Crystal & Symmetry & System & Theory & Result \\
\hline
Fe4Ni15Sb & No. 123 & Sb-121 Moessbauer spectrometry & r2SCAN & Sb isomer shift relative to InSb 2.95 mm/s; antimony nuclear quadrupole coupling e²Qq -2.93 mm/s; Vzz(Sb) 6.68 ×10²¹ V/m²; ηQ(Sb) 0.00 \\
FrEuW2O8 & No. 15 & - & r2SCAN+U & Nv at room temperature 4.4e+19 cm⁻³; energy offset ΔE to the next same-spin valence band 0.09 eV; energy separation between the spin-up and spin-down valence-band maxima 0.14 eV \\
Zr4CoAg & No. 123 & - & r2SCAN & mean atomic volume 20.0 Å3/atom \\
Ba2PdIn4Ga3 & No. 115 & - & r2SCAN & free-carrier plasma energy without interband screening 4.01 eV; unscreened plasma energy (minimum over polarisation directions) 3.05 eV; energy of the lowest plasmon mode 11.14 eV; plasmonic figure of merit −ε′/ε″ at 633 nm 0.28; percentage of solar radiation absorbed by an opaque slab 38 %; visible light transmittance of a 10 nm film 21 % \\
PrAuPb & No. 194 & - & r2SCAN & calculated density 11.2 g/cm3 \\
BaCuO2 & C2/m & - & r2SCAN+U & theoretical Eg^dir 0.63 eV \\
Ir2MoIn & No. 123 & - & r2SCAN & number of electrons in occupied 5d states per Ir atom 8.0; normalized first moment of the occupied Ir 5d projected density of states about EF -3.22 eV; number of electrons in occupied 4d states per Mo atom 5.1; normalized first moment of the occupied Mo 4d projected density of states about EF -3.20 eV; number of electrons in occupied 5s states per In atom 1.0; normalized first moment of the occupied In 5s projected density of states about EF -7.23 eV \\
C14H12B2O4 & P21/c & - & r2SCAN+rVV10 shifted to the HSE06 gap & theoretical optical absorption onset relative to Eg 0.18 eV; lowest photon energy with direct absorption coefficient α_dir ≥ 10 μm⁻¹ 3.41 eV; coefficient of direct absorption for 589 nm light 0.00 per μm; ideal PCE at 0.5 μm absorber thickness (direct transitions only) 1.5 % \\
CaNi9Zn2 & P4/mbm & - & r2SCAN & average Bader volume per Ca atom 12.2 Å³; average Bader volume per Ni atom 12.5 Å³; average Bader volume per Zn atom 12.7 Å³ \\
Mo2IrB2 & No. 58 & - & r2SCAN & absorptive part of the interband relative permittivity at 3 eV 18; absorptive part of the interband relative permittivity at 5 eV 14 \\
SrLa2WO7 & No. 14 & - & r2SCAN & bulk modulus 106 GPa \\
Eu2PtH4 & No. 139 & - & r2SCAN & magnetic moment per atom 2.00 μ_B/atom \\